First-principles data

Crystal	Space group	Case	Functional	Remark	Result
Al2B3As3Sb2	No. 44	-	MACE-MPA-0 (machine-learned potential)	doubtful: it relaxed to a cell whose proportions differ from the given one's by over 8%	lowest optical-branch frequency at the BZ center (negative for an imaginary mode) 40.87 cm⁻¹
MgAg2SnS4	P-42m	-1% biaxial strain in the (001) plane	DFT-PBEsol	-	lowest optical-branch frequency at the BZ center (negative for an imaginary mode) 21.52 cm⁻¹
RaMgPH	No. 156	-	DFT-PBEsol	-	lowest optical-branch frequency at the BZ center (negative for an imaginary mode) 124.6 cm⁻¹; ε∞ (isotropic average) 7.962; static refractive index n(0) averaged over directions 2.822; optical anisotropy Δn (ne − no) -0.081
VAs4	No. 15	-	DFT-r2SCAN	-	lowest optical-branch frequency at the BZ center (negative for an imaginary mode) 94.46 cm⁻¹